Calculated properties

DFT (r2SCAN) gives an In atom (with a share of the trapped electrons; neighbours O at 2.17, 2.20, 2.22, 2.24 and 2.32 Å; nearest metal In at 2.78 Å; 3.2 Å from the defect) at interstitial H (charge -1; as a hydroxyl; nearest metals In at 2.4 Å, Ga at 2.5 Å, In at 2.8 Å, In at 2.8 Å and In at 3.2 Å) in a-InGaZnO (In:Ga:Zn = 2:1:1) (remark: such values missed their lab check, which had only other elements; a learned potential made the glass; it may ionize in a larger cell; metals trap two of the electrons, and in HSE06 such forms are almost never as stable as charge +1; includes a lasting rearrangement of the glass; the sign means little, as η is near 1) a C_Q (e²qQ/h) of ¹¹⁵In of 175 MHz and an electric field gradient asymmetry parameter of 0.86.

LAK with a full core hole on r2SCAN geometries gives an O atom (neighbours Ga at 1.85 Å (which has 5 O), Ga at 1.95 Å (6 O), In at 2.16 Å (5 O)) in a-InGaZnO (In:Ga:Zn = 3:1:1) (quenched structure 8, no defects, broadening of 1 eV, energy axis shifted so the ZnO peak matches experiment) (remark: such values missed their lab check; a learned potential made the glass) an oxygen K-edge photoabsorption onset (defined by σ reaching 0.25 Mb) of 532.01 eV, an absorption-weighted mean photon energy ⟨E⟩ at the O K edge from 528 to 548 eV of 538.64 eV, an E_peak (O K-edge XAS, peak 1 of 4) of 534.2 eV, an O K-edge XAS peak position (peak 2 of 4) of 536.5 eV, an O K-edge absorption peak energy (3rd of 4 peaks) of 539.7 eV and an O K-edge XAS peak position (4th of 4 peaks) of 541.7 eV.

collision-limit rate theory on ωB97M-V//ωB97X-D3(BJ) gives the gas-phase ligand exchange Zn(C2H5)2 + Al(N(CH3)2)3 → Zn(N(CH3)2)(C2H5) + Al(N(CH3)2)2(C2H5) (remark: not checked against measurements; no saddle was found, and the real rate may be far lower; the pair may be trapped as a complex) an upper limit to log₁₀ k at 100 °C (high-pressure limit, k in cm³ molecule⁻¹ s⁻¹) of -15.2, an upper limit to log₁₀ k at 200 °C (high-pressure limit, k in cm³ molecule⁻¹ s⁻¹) of -13.7, an upper limit to log₁₀ k at 300 °C (high-pressure limit, k in cm³ molecule⁻¹ s⁻¹) of -12.7 and an upper limit to log₁₀ k at 400 °C (high-pressure limit, k in cm³ molecule⁻¹ s⁻¹) of -12.0.

DFT (r2SCAN) predicts that He trapped at a vacancy of Si in RhSi (Pnma) (He next to 4 Rh) has a lowest of the three local vibrational mode energies of He (host atoms fixed) of 38 meV, a second-lowest of the three local vibrational mode energies of He (host atoms fixed) of 47 meV and a highest of the three localised-mode energies of helium (frozen host) of 55 meV.

transition-state theory on HSE06-D3(BJ)//r2SCAN+rVV10 predicts that the etch step (*Ge)(*GeF)GeF2 + H2O(g) → (*Ge)GeF2(OH) + *GeHF (H2O breaking the Ge-Ge chain bond; once the site has reacted with 1 F2) on fluorine-terminated germanium (110) with one Ge-F bond per top-layer atom (1.36 nm² supercell) (remark: r2SCAN+rVV10 missed its lab check on barriers) has a log10 of the reaction rate per free site in s⁻¹ from the gas phase at 1 Torr and 25 °C of -6.2, a log10 of the reaction rate per free site in s⁻¹ from the gas phase at 1 Torr and 250 °C of -3.0, a log10 of the reaction rate per free site in s⁻¹ from the gas phase at 1 Torr and 600 °C of -1.2, a log₁₀ of the surface reaction rate constant k (s⁻¹) from the adsorbed state at 25 °C of -4.6, a log₁₀ of the surface reaction rate constant k (s⁻¹) from the adsorbed state at 250 °C of 2.5 and a log₁₀ of the surface reaction rate constant k (s⁻¹) from the adsorbed state at 600 °C of 6.3.

DFT (r2SCAN) gives an O atom (bonded to 3 Ga at 1.88 to 1.99 Å) in amorphous Ga-Zn oxide (Ga:Zn = 2:1) (defect-free, quenched sample 6) (remark: such values missed their lab check; a learned potential made the glass) a nuclear quadrupole coupling constant C_Q of ¹⁷O of 4.83 MHz and an electric field gradient asymmetry parameter of 0.60.

harmonic transition-state theory on r2SCAN+rVV10//rev-vdW-DF2 predicts that CH3CH2I(ads) → C2H5(ads) + I(ads) on Mo(110) at a PhEt precoverage of 1.7 nm⁻² (1.75 nm² cell, PhEt: ethylbenzene) (remark: the same calculation in rev-vdW-DF2 missed its lab check on clean surfaces' barriers; a structure isn't fully relaxed; the search may have missed a lower arrangement of the layer; any barrier to entering the layer is left out) has a log10 γ (reaction probability per gas-phase collision with the surface, no blocking by the layer, 300 °C) of 0.0.

PBEsol ΔSCF on r2SCAN geometries gives Be on Al's site next to interstitial H in zinc-blende AlAs (F-43m) (charge 0, atom: As with 1 H at 1.53 Å and 3 Al at 2.47 Å, 1.5 Å from the defect) (remark: such values missed their lab check; one k-point can split like atoms by about 0.3 eV) a ΔBE(As 3d) vs. defect-free bulk of 0.61 eV.

DFT (r2SCAN) gives a free-standing (101) nanofilm (thickness 2.96 nm) of Al3Hf (I4/mmm, no. 139) (D022, 33 layers thick, both faces Al-terminated, termination plane 0.90 Å over the next Al layer, T = 300 K, conduction along [010], decomposed within atom-centred spheres) (remark: partly reconstructed from the ideal cut) a surface-state fraction GSS/G of the ballistic conductance (states over 75% localised within 5 Å of the surface) of 1 %.

DFT (r2SCAN) gives an O atom (bonded to 3 In at 2.05 to 2.10 Å) in indium gallium oxide (amorphous, 2 In per 1 Ga) (defect-free, melt-quenched sample 6) (remark: such values missed their lab check; a learned potential made the glass) a nuclear quadrupole coupling constant C_Q of ¹⁷O of 4.31 MHz and an electric field gradient asymmetry parameter of 0.64.

DFT (r2SCAN) predicts that an O atom (bonded to 2 In and 1 Ga at 1.86 to 2.14 Å) in a-InGaZnO (In:Ga:Zn = 2:3:1) (defect-free, melt-quenched sample 6) (remark: such values missed their lab check; a learned potential made the glass) has a nuclear quadrupole coupling constant C_Q of ¹⁷O of 5.07 MHz and an electric field gradient asymmetry parameter of 0.42.

DD-PBE0 on HSE06 geometries predicts that the Mg_Si–B_C complex in 4H-SiC (4H polytype, charge 0, spin 1/2, on the hexagonal site of Si and the quasi-cubic site of C, about C1 symmetry, nucleus: C with 4 Si at 1.88 to 1.89 Å, 2.9 Å from the atom with the most spin) (remark: this charge is never the stable one) has a carbon-13 contact hyperfine coupling of 9.88 MHz, a dipolar ¹³C hyperfine coupling constant T (A∥ = a_iso + 2T) of 6.35 MHz and a spin-up minus spin-down electron count in the atom's Voronoi cell of 0.057 electrons.